Compound, Symmetry, System, Functional, Remark, Result, lab value
H, "Pa-3, #205", -, HSE06+D3, doubtful: two programs disagree under rVV10, volume 10.6 Å³/atom, -
Au4BC, P4/mmm, -, r²SCAN, without LO-TO splitting, top optical phonon 195 cm-1, -
SnSi4C5, "I-4, #82", -, r²SCAN, -, elastic constant C13 126.7 GPa; elastic constant C33 369.8 GPa; elastic constant C44 223.0 GPa; Poisson's ratio (Hill average) 0.172; Vickers hardness (empirical estimate) 26.19 GPa; longitudinal speed of sound in a polycrystal 10.11 km/s, -
ScInN2, R3m, -, optB88-vdW, -, energy of formation -0.93 eV/atom, -
CaRuCoAs2, I-4m2, -, BEEF-vdW, -, volume 18.3 Å³/atom, -
HgZn2SeTe2, "Imm2, #44", +1% axial strain in the [010] direction, PET-MAD-S 1.6+D3(BJ) (machine-learned potential), without LO-TO splitting, top optical phonon 199 cm-1, -
Ba2LaRuO6, "P-1, #2", "biaxial ε_∥ = +0.5%, (100) plane", MACE-MPA-0+D3(BJ) (machine-learned potential), not the ground state; without LO-TO splitting, top optical phonon 716 cm-1, -
Mg2Ag2Ga2SeS5, "P1, #1", -, PBEsol, -, mean electron mass 0.17 m_e, -
KTl2TaSe4, "I-42m, #121", -, r²SCAN, -, calculated band gap 2.52 eV, -
TaW3Ni2, "Fmm2, #42", -, r²SCAN, -, volume 14.3 Å³/atom, -
AuPS2, "Pm, #6", "biaxial ε_∥ = +2%, (100) plane", HSE06+D3, -, lowest optical phonon at the zone centre (negative if imaginary) 106.8 cm⁻¹, -
Cs2KZrOCl5, I4mm, -, RS-DDH, -, calculated smallest direct gap 6.920 eV, -
HfSiC2, "Pmn2_1, #31", -, PBEsol, without LO-TO splitting, top optical phonon 866 cm-1, -
GeSi3, C2/m, -, PBEsol, -, volume 20.6 Å³/atom, -
Ca3SnSe4, P4/mmm, -0.8% biaxial strain in the (001) plane, TASK, -, calculated band gap 0.88 eV, -
TaWCu2, "Pm, #6", -, OFR2, -, density of states within about 0.2 eV of the Fermi level 0.502 states/eV per atom; mean Fermi velocity 4.269 10⁵ m/s, -
Ag2GaAlO4, "I-4, #82", -, PBEsol, -, calculated band gap 0.20 eV, -
V2Sn, "I4/mmm, #139", "+2% (100) biaxial strain, out-of-plane dimension fixed", PET-OMat-S (machine-learned potential), -, lowest optical phonon at the zone centre (negative if imaginary) 157.1 cm⁻¹, -
La3In2Al, "P-3m1, #164", -, r²SCAN, -, energy of formation -0.55 eV/atom, -
MgBe5S2Te4, "P3m1, #156", -, vdW-DF2, -, hole mass (harmonic mean over directions) 0.469 m_e, -
RbHg4P2Bi, R-3m, -, PBEsol, -, density of states within about 0.2 eV of the Fermi level 0.188 states/eV per atom; shear modulus (Hill average) 12.98 GPa; Young's modulus (Hill average) 34.88 GPa; elastic constant C11 74.52 GPa; elastic constant C12 34.85 GPa; elastic constant C13 19.56 GPa, -
Mg4ZrSnO8, "P2/m, #10", -, LDA, doubtful: it includes the strain energy of another functional's geometry, energy of formation -2.99 eV/atom, -
CaWO4, I41/a, -, r²SCAN, -, mean electronic relative permittivity 3.605; long-wavelength refractive index (mean over directions) 1.899; birefringence (extraordinary less ordinary index) 0.012, "electronic permittivity 3.65 (scheelite, in the basal plane), refractive index 1.92 (tetragonal, anisotropic), size of the birefringence 0.017 (scheelite, at 589 nm)"
Pb6CdTe7, "I4/mmm, #139", -, r2SCAN-L, -, mean electron mass 0.22 m_e, -
CuPdNi2, "P2/m, #10", -, r2SCAN+rVV10, -, net moment 0.39 μB/atom, -
IrNiCuAl, "F-43m, #216", -, HSE06, -, elastic constant C44 122.7 GPa; Poisson's ratio (Hill average) 0.341, -
Sc3Mn2Pd, "P4/mmm, #123", -, HSE06, -, energy of formation -0.38 eV/atom, -
Sr3AlO, "Pm-3m, #221", at the lattice parameters of Sr3InO, PBEsol, -, density of states within about 0.2 eV of the Fermi level 1.013 states/eV per atom, -
MgHfNiPd, "Cmm2, #35", -, HISS, -, volume 16.5 Å³/atom, -
Ti2AlSiGe, "Imm2, #44", at the lattice parameters of Hf2AlSiGe, HSE06, -, density of states within about 0.2 eV of the Fermi level 0.501 states/eV per atom, -
ZrSn2SSe5, P3m1, -, rVV10, -, volume 26.3 Å³/atom, -
LaSF, Pnma, -, r²SCAN, without LO-TO splitting, top optical phonon 328 cm-1, -